Formula  Symmetry  System  Theory  Result
TaNi  P4/nmm  -  PBEsol+DMFT  largest paramagnetic-state d-shell local moment at long times 0.035 μB; maximum equal-time d-shell moment 1.041 μB; effective mass enhancement 1.106
Ir2Cu2Ni  R-3m  -  PBEsol+DMFT  largest paramagnetic-state d-shell local moment at long times 0.277 μB; maximum equal-time d-shell moment 1.017 μB; effective mass enhancement 1.439
InNiBi  F-43m  -  PBEsol+DMFT  largest paramagnetic-state d-shell local moment at long times 0.049 μB; maximum equal-time d-shell moment 0.947 μB; effective mass enhancement 1.186
NbPS  Immm  -  PBEsol+DMFT  largest paramagnetic-state d-shell local moment at long times 0.104 μB; maximum equal-time d-shell moment 1.660 μB; effective mass enhancement 1.090
diiron silicide  P-3m1  applied [0001]–[11-20] shear of +0.75%  PBEsol+DMFT  largest paramagnetic-state d-shell local moment at long times 2.296 μB; maximum equal-time d-shell moment 2.569 μB
TaMoPt2  Pmmm  -  PBEsol+DMFT  largest paramagnetic-state d-shell local moment at long times 0.152 μB; maximum equal-time d-shell moment 1.761 μB; effective mass enhancement 1.072
C54 titanium disilicide  Fddd  -  PBEsol+DMFT  largest paramagnetic-state d-shell local moment at long times 0.081 μB; maximum equal-time d-shell moment 1.638 μB; effective mass enhancement 1.097
TiNbAu  P4/nmm  -  PBEsol+DMFT  largest paramagnetic-state d-shell local moment at long times 0.126 μB; maximum equal-time d-shell moment 1.751 μB; effective mass enhancement 1.143
Hf2TiN2  R-3m  -  PBEsol+DMFT  largest paramagnetic-state d-shell local moment at long times 0.023 μB; maximum equal-time d-shell moment 1.406 μB; effective mass enhancement 1.051
TiCo2Ga  Fm-3m  -  PBEsol+DMFT  largest paramagnetic-state d-shell local moment at long times 0.380 μB; maximum equal-time d-shell moment 1.577 μB; effective mass enhancement 1.718
NbNiB  P-62m  -  PBEsol+DMFT  largest paramagnetic-state d-shell local moment at long times 0.054 μB; maximum equal-time d-shell moment 1.704 μB; effective mass enhancement 1.182
titanium diselenide  I41/amd  -  PBEsol+DMFT  largest paramagnetic-state d-shell local moment at long times 0.065 μB; maximum equal-time d-shell moment 1.496 μB; effective mass enhancement 1.082
BaNiS3  P63/mmc  -  PBEsol+DMFT  largest paramagnetic-state d-shell local moment at long times 0.054 μB; maximum equal-time d-shell moment 1.029 μB; effective mass enhancement 1.050
LiVTe2  P63/mmc  (0001) biaxial strain, ε = -1%  PBEsol+DMFT  largest paramagnetic-state d-shell local moment at long times 0.307 μB; maximum equal-time d-shell moment 2.064 μB
CaAlNbIr2  I-4m2  -  PBEsol+DMFT  largest paramagnetic-state d-shell local moment at long times 0.121 μB; maximum equal-time d-shell moment 1.722 μB; effective mass enhancement 1.044
TaNiGa  P-62m  -  PBEsol+DMFT  largest paramagnetic-state d-shell local moment at long times 0.057 μB; maximum equal-time d-shell moment 1.052 μB; effective mass enhancement 1.119
Cr3N  P6322  (0001) biaxial strain, ε = -1.5%  PBEsol+DMFT  largest paramagnetic-state d-shell local moment at long times 0.327 μB; maximum equal-time d-shell moment 2.039 μB; effective mass enhancement 1.441
YNi4In  F-43m  -  PBEsol+DMFT  largest paramagnetic-state d-shell local moment at long times 0.092 μB; maximum equal-time d-shell moment 1.012 μB; effective mass enhancement 1.490
β-cobalt pyrophosphate  -  -  PBEsol+DMFT  largest paramagnetic-state d-shell local moment at long times 2.915 μB; maximum equal-time d-shell moment 2.930 μB
Ru2O5  C2/m  -  PBEsol+DMFT  largest paramagnetic-state d-shell local moment at long times 0.177 μB; maximum equal-time d-shell moment 1.671 μB; effective mass enhancement 1.208
RhAl5  P4/mmm  -  PBEsol+DMFT  largest paramagnetic-state d-shell local moment at long times 0.053 μB; maximum equal-time d-shell moment 1.097 μB; effective mass enhancement 1.017
W2MoC2Si  Amm2  -  PBEsol+DMFT  largest paramagnetic-state d-shell local moment at long times 0.195 μB; maximum equal-time d-shell moment 1.751 μB; effective mass enhancement 1.107
FeB-type titanium monosilicide  -  -  PBEsol+DMFT  largest paramagnetic-state d-shell local moment at long times 0.000 μB; maximum equal-time d-shell moment 1.638 μB; effective mass enhancement 1.138
RuIr3  Pmmm  -  PBEsol+DMFT  largest paramagnetic-state d-shell local moment at long times 0.125 μB; maximum equal-time d-shell moment 1.569 μB; effective mass enhancement 1.062